GaCd2LiS4 in I-42m, no. 121, (001) biaxial strain, ε = -1.5% by HSE03 -> calculated band-gap energy 2.83 eV